DFT results

| Compound | Method | Total energy change from the initial state [eV] |
|---|---|---|
| Si: silicon with 2 As added and 3 Si removed, structure 641de4 | PBEsol | -0.46 |
| HfO2: monoclinic HfO2 with 1 C and 1 F added, and 3 O removed, in charge state −1, structure 676e54 | PBEsol | -0.97 |